First-principles data

Ru(cymene)(chd) + CH3 → Ru(cyclo[C(CH(CH2)(CH3))CHCHC(CH3)CHCH])(chd) + CH4 (gas-phase abstraction), chd: 1,3-cyclohexadiene, cymene: p-cymene
functional: ωB97X-D3(BJ)
q_Hirshfeld(Ru) in product 1: 0.32 e
length of the newly formed C–H bond in the second product: 1.10 Å
C-H Mayer BO (bond formed, product 2): 1.00
Hirshfeld charge of the carbon atom in the second product: -0.17 e